Simulation summary

With HSEsol, we obtain for a neutral Si vacancy (site 2 of 6) in Si5C (P-4m2) (48-atom cell) (remark: doubtful) an electronic DOS in a window of about ±0.4 eV centered on the Fermi energy of 0.093 states/eV per atom.